First-principles data

Calculations on tetragonal SrBi2Ta2O9 with DD-r2SCANH with spin-orbit coupling yield an offset of the lowest direct gap above the band gap computed with DD-r²SCANH of 0.40 eV. With DD-r2SCANH with spin-orbit coupling, we obtain for CuAlTeSe [Cc] an offset of the lowest direct gap above the band gap computed with DD-r²SCANH of 0.00 eV. With DD-r2SCANH with spin-orbit coupling, we obtain for Ba5CrN5 [C2/m] an offset of the lowest direct gap above the band gap computed with DD-r²SCANH of 0.16 eV. Calculations on orthorhombic GeSe with DD-r2SCANH with spin-orbit coupling yield an offset of the lowest direct gap above the band gap computed with DD-r²SCANH of 0.00 eV.